Calculated properties

| crystal | space group | system | functional | remark | result |
|---|---|---|---|---|---|
| AlPSiS | - | neutral S-on-P antisite in a sheet, 48-atom cell | r²SCAN+D4 | - | largest spin moment on one atom 0.042 μB |
| CaIn2Pd4 | - | (100)-oriented film, ~8 Å thick, indexed on the ordered crystal's axes, outermost In replaced by Tl | r2SCAN | - | work function 4.09 eV |
| ScPo | P63/mmc | - | LDA | - | density of states within about 0.2 eV of the Fermi level 0.922 states/eV per atom |
| Ag2BeS4Si | I-4, tetragonal | In on the Si site, site fraction 1/5 | rev-vdW-DF2 | doubtful: it includes the strain energy of another functional's geometry | substitution energy 1.40 eV |
| BaCuSe2 | P4/nmm, tetragonal | (100) surface, film 9.1 angstroms in thickness | r2SCAN | - | mean distance to the nearest neighbour 2.616 Å; distance between the film's outermost nuclei 7.097 Å; shortest distance between two atoms 2.345 Å |
| SrScPO | Pmc21 | neutral O vacancy, 32-atom cell | HSE06 | doubtful | computed widest gap near the Fermi level 1.235 eV |
| ZrI2 | - | Br substituting for I (site 1 of 2) in a sheet, 1 in 24 | r2SCAN | - | substitution energy -0.57 eV |
| AuSn | Pm-3m, cubic | (110) surface, film 12.3 angstroms in thickness | PBEsol | - | density of states within about 0.2 eV of the Fermi level 0.412 states/eV per atom |
| ScAuAg | P4/mmm | (110) surface, 5.0 Å film | HSE12s | - | work function 3.82 eV |
| Li2Se3Si | Cmc21, orthorhombic | - | PET-OMAD-S (machine-learned potential) | - | bulk modulus 31 GPa |
| Ca2Rh2SiGeN2 | P21/m | - | HSE03 | - | volume 16.1 Å³ per atom |
| Ge4Pt2TaZr3 | Cm, monoclinic | - | SevenNet-0 (machine-learned potential) | - | bulk modulus 134 GPa |
| La5OSn3 | P63/mcm, hexagonal | C on the O site, site fraction 1/4 | r2SCAN | - | lattice constant a 9.462 Å; lattice constant c 6.895 Å; mean distance from the doped site to its 6 nearest neighbours 2.671 Å; change in volume per atom 1.374 % |
| Cd5HgS4Te2 | P1, triclinic | neutral native Cd interstitial, 24-atom supercell, referenced to the pure elements | PET-OMAD-S (machine-learned potential) | - | formation energy 0.99 eV |
| MoNi5 | F-43m | Nb substituting for Mo, 1 in 4 | r2SCAN | - | density of states within about 0.4 eV of the Fermi level 0.883 states/eV per atom |
| Al2N3Sc | P3m1, trigonal | neutral Al-site vacancy (site 2 of 4), 48-atom simulation cell | PBEsol | - | net spin moment of the cell 3 μB; largest spin moment on one atom 0.526 μB |
| Sr2Ta2O7 | C2/m | (110) surface, 11.2 Å film | r²SCAN+D3(BJ) | - | surface energy 0.73 J/m² |
| Ni5Ge | Cmmm | (100) surface, 7.1 Å film | HSE06 | doubtful | work function 4.45 eV |
| B5C3Hf8 | I4/mmm, tetragonal | - | MACE-MPA-0 (machine-learned potential) | - | formation energy -0.61 eV per atom |
| Cu2HfSe3 | P21/m | - | rVV10 | - | volume 22.1 Å³ per atom |
| rock-salt SSc | Fm-3m, cubic | K on the Sc site, site fraction 1/16 | r2SCAN | - | lattice constant a 5.269 Å; mean distance from the doped site to its 6 nearest neighbours 2.761 Å; change in volume per atom 2.944 % |
| ZrNiGa | P-62m | Hf substituting for Zr, 1 in 9 | r2SCAN | - | density of states within about 0.4 eV of the Fermi level 0.426 states/eV per atom |
| Al5Ni2Ta | I4/mmm, tetragonal | - | HSE06 | - | computed band gap 0.00 eV |
| Al2SeSi | I-42d, tetragonal | - | PET-OMAD-S+D3(BJ) (machine-learned potential) | - | shear modulus (Hill average) 31.17 GPa; Young's modulus (Hill average) 80.56 GPa; elastic constant C11 90.16 GPa; elastic constant C12 53.88 GPa; elastic constant C13 49.12 GPa; elastic constant C33 96.61 GPa |
| Mn2SbTi | Fm-3m, cubic | (110) surface, film 6.4 angstroms in thickness | BEEF-vdW | doubtful | work function 4.38 eV |
| NaLa2TlTe4 | P2/m | Co substituting for Tl, 1 in 4 | r²SCAN+rVV10 | - | net spin moment of the cell 2 μB; largest spin moment on one atom 1.896 μB |
| BiMnSe3 | P21/m, monoclinic | (010) surface, film 5.5 angstroms in thickness | HSE06 | - | work function 5.34 eV |
| Cu2HgSnTe4 | I-42m, tetragonal | Zn on the Cu site, site fraction 1/8 | PBEsol | - | substitution energy -0.23 eV |
| Al4CoRh3 | P4/mmm, tetragonal | neutral Rh antisite on the Al site (8-fold site), 32-atom simulation cell | HSEsol | - | density of states within about 0.4 eV of the Fermi level 0.216 states/eV per atom; spin polarisation near the Fermi level 27.83 %; net spin moment of the cell 4.87 μB; largest spin moment on one atom 1.172 μB |
| Pd13Sn2 | P-1, triclinic | - | PET-OMat-S (machine-learned potential) | - | shear modulus (Hill average) 40.34 GPa; Young's modulus (Hill average) 111.2 GPa; Poisson's ratio (Hill average) 0.379; longitudinal speed of sound in a polycrystal 4.273 km/s; transverse speed of sound in a polycrystal 1.889 km/s; elastic Debye temperature 252.6 K |
| BaRhBiO6 | P312 | (11-20) surface, 10.8 Å film | HSE06 | - | magnetic moment 0.11 μB per atom |
| Ba2LaTaO6 | R-3 | Ce substituting for Ba, 25% Ce | PBEsol | doubtful: the moment doesn't fit the electron count, so bands are partly filled on this k-mesh | computed widest gap near the Fermi level 3.348 eV; computed gap between filled and empty levels 0.000 eV |